First-principles data

Formula, Symmetry, Theory, Result
Cd(H2PO2)2, C2/c, r2SCAN+rVV10, valence-band density-of-states effective mass 8.6 m_0; valence band effective density of states N_v at 300 K 6.3e+20 cm^-3; splitting of the top two valence bands 0.00 eV
TlHg2InF8, "P-1, #2", r2SCAN meta-GGA, thallium 6s occupation number per atom 1.9; occupied Tl 6s band centre relative to the VBM -1.92 eV; thallium 6p occupation number per atom 0.4; occupied Tl 6p band centre relative to the VBM -3.52 eV; mercury 5d occupation number per atom 9.9; occupied Hg 5d band centre relative to the VBM -5.14 eV
La5Pd6, "Cmmm, #65", r2SCAN meta-GGA, plasma frequency 3.27 eV; rms band velocity at the Fermi level 3.86 ×10⁵ m/s; ρ_0 × λ 19.3 ×10⁻¹⁶ Ω m²; plasma frequency along the direction where it is lowest 2.80 eV; largest principal plasma frequency 3.66 eV; resistivity scaling figure of merit ρλ for the best axis 16.0 ×10⁻¹⁶ Ω m²
La8P3Se4F, R-3m, r2SCAN+rVV10, plasma frequency 2.81 eV; rms band velocity at the Fermi level 4.18 ×10⁵ m/s; ρ_0 × λ 28.0 ×10⁻¹⁶ Ω m²; plasma frequency along the direction where it is lowest 2.74 eV; largest principal plasma frequency 2.95 eV; resistivity scaling figure of merit ρλ for the best axis 25.3 ×10⁻¹⁶ Ω m²
Zn2FeRh3O8, R-3m, r2SCAN+U, Curie-Weiss temperature θ_CW -40 K
InSnF3, Cmcm, r2SCAN+rVV10, tin 5p occupation number per atom 1.1; occupied Sn 5p band centre relative to the VBM -3.85 eV; fluorine 2p occupation number per atom 5.6; occupied F 2p band centre relative to the VBM -4.74 eV
C4H8ClF2NO2, "P21/c, #14", r2SCAN+rVV10, Cl NQCC (absolute value) 9.90 MHz; maximum chlorine nuclear quadrupole resonance (NQR) frequency 4.96 MHz
Mn(H2PO4)2·2H2O, "P21/c, #14", HSE06 hybrid DFT, magnitude of the largest Mn magnetic moment within atomic spheres 4.30 μ_B
Hf4CuGa, "P4/mcc, #124", r2SCAN meta-GGA, hyperbolic window width 0.00 eV; average interband contribution to Im(ε) in the 800–2500 nm range 43
Bi2BrF5, "Immm, #71", HSE06 hybrid DFT, theoretical bandgap 4.6 eV
NaMgMnBr5, "C2/c, #15", r2SCAN+U+rVV10, average net Bader charge per Na atom 0.90 e; average net Bader charge per Mg atom 1.72 e; average net Bader charge per Mn atom 1.31 e; average net Bader charge per Br atom -0.79 e
ordered Ba0.75Sr0.25Pd2, "R3m, #160", r2SCAN meta-GGA, interband contribution to ε_2 at 3 eV 12; interband contribution to ε_2 at 5 eV 7.2
Sc2MoRu3, "Cmmm, #65", r2SCAN meta-GGA, "L* value 82; a* value -2; color parameter b* 3; CIE 1976 a,b chroma 4"
RbKCoO3, P21/m, r2SCAN+U, V_zz(Rb) -3.00 ×10²¹ V/m²; asymmetry parameter η of the Rb EFG tensor 0.44; Rb NQCC (absolute value) 9.67 MHz; maximum rubidium nuclear quadrupole resonance (NQR) frequency 4.99 MHz; V_zz(K) -2.56 ×10²¹ V/m²; asymmetry parameter η of the K EFG tensor 0.14
HfRhAu, "P4/nmm, #129", r2SCAN meta-GGA, enthalpy of formation -0.7 eV atom⁻¹
SbO2F, Pnna, r2SCAN meta-GGA, electron band mass 0.48 m_0